Simulation summary

## ScGa3O6 in Cm, interstitial H atom (H_i)
derived from HSE06, and from the study of a defect (r2SCAN, against HSE06's band edges) results
formation energy of H⁺ at hydrogen's donor level: 1.99 eV

## aeschynite-type CaTa2O6, interstitial H atom (H_i)
derived from HSE06, and from the study of a defect (r2SCAN, against HSE06's band edges) results
formation energy of H⁺ at hydrogen's donor level: 1.64 eV

## SrSi3O7 in P21, interstitial H
derived from HSE06, and from the study of a defect (r2SCAN, against HSE06's band edges) results
formation energy of H⁺ at hydrogen's donor level: 1.83 eV

## LiGaZrSn2Ta2O13 in C2221, interstitial H
derived from HSE06, and from the study of a defect (r2SCAN, against HSE06's band edges) results
formation energy of H⁺ at hydrogen's donor level: 1.67 eV

## ErAlO3 in Pnma, interstitial H
derived from HSE06, and from the study of a defect (r2SCAN, against HSE06's band edges) results
remark: 4f levels left out
formation energy of H⁺ at hydrogen's donor level: 3.51 eV

## CaGa2O4 in P21/c, interstitial H
derived from HSE06, and from the study of a defect (r2SCAN, against HSE06's band edges) results
formation energy of H⁺ at hydrogen's donor level: 1.75 eV

## In2Si2O7 in Fd-3m, interstitial H
derived from HSE06, and from a hydrogen-like model (on r2SCAN's band mass), and from the study of a defect (r2SCAN, against HSE06's band edges) results
formation energy of H⁺ at hydrogen's donor level: 2.55 eV

## Nd2Be2O5 in C2/c, interstitial H atom (H_i)
derived from HSE06, and from the study of a defect (r2SCAN, against HSE06's band edges) results
remark: 4f levels left out
formation energy of H⁺ at hydrogen's donor level: 1.60 eV